Calculated properties

Within DFT (PBEsol), Ge-doped polar orthorhombic (Pca2_1) Hf<sub>0.5</sub>Zr<sub>0.5</sub>O<sub>2</sub> with Ge on 3.12% of the cation sites and uncompensated vacancies on 3.12% of the O sites (stress-free, one quasi-random Zr16Hf15GeO62 cell, single domain, axis 1 the long one and 3 along the polarization as counted from fluorite) (remark: not checked against measurements) is found to have an elastic constant C44 of 81 GPa, an elastic constant C55 of 81 GPa and an elastic constant C66 of 112 GPa.

Within r2SCAN meta-GGA, polar orthorhombic (Pca21) ZrO<sub>2</sub> with Ga on 6.25% of the cation sites and compensating vacancies on 1.56% of the O sites ((001) film at -3% biaxial strain, one quasi-random Zr30Ga2O63 cell, single domain, axis 1 the long one and 3 along the polarization as counted from fluorite) (remark: not checked against measurements) is found to have an elastic constant C44 of 74 GPa, an elastic constant C55 of 75 GPa and an elastic constant C66 of 124 GPa.

polar orthorhombic (Pca21) HfO2 with Zn on 9.38% of the cation sites and compensating vacancies on 4.69% of the O sites (stress-free, one quasi-random Hf29Zn3O61 cell, single domain, axis 1 the long one and 3 along the polarization as counted from fluorite) was studied in DFT-LDA (remark: not checked against measurements), where its elastic constant C44 equals 68 GPa, its elastic constant C55 equals 70 GPa and its elastic constant C66 equals 97 GPa.

polar orthorhombic (Pca21) ZrO2 with Y on 6.25% of the cation sites, Sc on 6.25% of the cation sites and compensating vacancies on 3.12% of the O sites (stress-free, one quasi-random Zr28Y2Sc2O62 cell, single domain, axis 1 the long one and 3 along the polarization as counted from fluorite) was studied in r2SCAN meta-GGA (remark: not checked against measurements; a more distorted form of the stress-free polar phase is lower), where its elastic constant C44 equals 70 GPa, its elastic constant C55 equals 62 GPa and its elastic constant C66 equals 93 GPa.